| Formula | Symmetry | System | Theory | Result | measured |
|---|---|---|---|---|---|
| LiTi2V3O8 | R-3m | - | r²SCAN+U | density 4.28 g/cm3; energy relative to competing phases 22 meV atom⁻¹; density of states at the Fermi level 0.22 per eV per atom | - |
| fergusonite SmNbO₄ | - | - | r²SCAN+rVV10 | density 6.63 g/cm3; energy relative to competing phases -127 meV atom⁻¹ | - |
| ordered BaTe₀.₅Se₁.₅ | #71 | - | r²SCAN+rVV10 | density 5.33 g/cm3; atomization energy per atom 4.10 eV per atom; density of states at the Fermi level 0.15 per eV per atom | - |
| Ba₈Ca₈Mo₇SeF₅₆ | #1 | - | r²SCAN+U | density 4.43 g/cm3; energy relative to competing phases 72 meV atom⁻¹ | - |
| PmTiSbO₆ | #149 | - | HSE06 hybrid DFT | density 5.81 g/cm3; energy relative to competing phases -1 meV atom⁻¹ | - |
| Ir₈As₂₃N | #6 | spin polarisation off | r2SCAN meta-GGA | density 9.01 g/cm3; atomization energy per atom 4.38 eV per atom; density of states at the Fermi level 0.002 per eV per atom | - |
| TaV₁₅P₆₄ | #5 | - | r2SCAN meta-GGA | density 3.66 g/cm3; energy relative to competing phases 9 meV atom⁻¹; atomization energy per atom 4.12 eV per atom | - |
| Sr₁₇Cu₁₈AuP₁₈ | #5 | - | HSE06 hybrid DFT | density 5.00 g/cm3; energy relative to competing phases 22 meV atom⁻¹ | - |
| ordered Hf₀.₅Zr₁.₅N | #164 | - | DFT (PBEsol) | density 8.43 g/cm3; energy relative to competing phases 46 meV atom⁻¹; density of states at the Fermi level 1.02 per eV per atom | - |
| Nb3Al | Cmcm | - | r2SCAN meta-GGA | density 7.27 g/cm3; energy relative to competing phases 31 meV atom⁻¹; atomization energy per atom 5.94 eV per atom; density of states at the Fermi level 0.48 per eV per atom | Nb3Al (A15, Pm-3n): density = 7.3 g/cm³ |
| hexagonal TbPdAl | - | - | r2SCAN meta-GGA | density 8.16 g/cm3; energy relative to competing phases 11 meV atom⁻¹; density of states at the Fermi level 0.64 per eV per atom | - |
| In₇SbSe₂₀ | #1 | - | r²SCAN+rVV10 | density 5.15 g/cm3; atomization energy per atom 3.08 eV per atom | - |
| Pr₂Mn₃Cu₉Sb₇ | #174 | - | r2SCAN meta-GGA | density 7.78 g/cm3; energy relative to competing phases 86 meV atom⁻¹; density of states at the Fermi level 0.12 per eV per atom | - |
| Al₅Ge | #65 | - | r2SCAN meta-GGA | density 3.54 g/cm3; energy relative to competing phases 105 meV atom⁻¹; atomization energy per atom 3.54 eV per atom; density of states at the Fermi level 0.37 per eV per atom | - |
| La₂CdO₂Se₂ | #137 | - | r²SCAN+rVV10 | density 6.27 g/cm3; energy relative to competing phases -21 meV atom⁻¹; atomization energy per atom 5.66 eV per atom | density = 6.239 g/cm³ (tetragonal, calculated from lattice parameters) |
| CaBi₂Ta₂O₉ | #36 | - | r²SCAN+rVV10 | density 8.73 g/cm3; energy relative to competing phases -31 meV atom⁻¹; atomization energy per atom 6.21 eV per atom | - |
| MoCr₇ | #166 | - | DFT (PBEsol) | density 8.14 g/cm3; energy relative to competing phases 52 meV atom⁻¹; density of states at the Fermi level 0.72 per eV per atom | - |
| La3CoGe3 | C2/m | - | DFT (PBEsol) | density 7.15 g/cm3; energy relative to competing phases 54 meV atom⁻¹; density of states at the Fermi level 0.94 per eV per atom | - |
| S₄N₂ | #102 | - | r²SCAN+rVV10 | density 2.23 g/cm3; energy relative to competing phases 439 meV atom⁻¹; atomization energy per atom 3.23 eV per atom | S4N2 (phase not stated): density = 2.21 g/cm³ |
| Zr(HPO₄)₂ | #110 | - | r2SCAN meta-GGA | density 2.71 g/cm3; energy relative to competing phases 2 meV atom⁻¹; atomization energy per atom 5.51 eV per atom | Zr(HPO4)2 (α): density = 2.62 g/cm³ |
| Ti3SnO8 | P2 | - | r2SCAN meta-GGA | density 5.07 g/cm3; energy relative to competing phases 23 meV atom⁻¹; atomization energy per atom 6.28 eV per atom | - |
| BaSc₂Te₄ | #62 | - | r²SCAN+rVV10 | density 5.47 g/cm3; energy relative to competing phases -32 meV atom⁻¹; atomization energy per atom 4.60 eV per atom | - |
| CuPt₇N₁₆ | #148 | - | r2SCAN meta-GGA | density 12.31 g/cm3; energy relative to competing phases 452 meV atom⁻¹; atomization energy per atom 4.60 eV per atom; density of states at the Fermi level 0.14 per eV per atom | - |
| Ba₄Nb₆O₁₉ | #197 | - | r²SCAN+rVV10 | density 5.35 g/cm3; energy relative to competing phases 63 meV atom⁻¹; atomization energy per atom 6.69 eV per atom | - |